Calculated properties

According to DFT (PBE), tetragonal La₂FeAlO₆ in P4/mmm (remark: doubtful) has a unit cell dimension a of 5.413 Å. At the DFT (PBEsol) level, monoclinic HfTi₂NiSi₄ in Pm shows a unit cell dimension a of 4.941 Å, a lattice constant b of 3.730 Å, a lattice constant c of 6.529 Å, a mass density of 6.249 g/cm3, a mean NN distance of 2.415 Å and a conventional unit-cell parameter β of 100.5 °.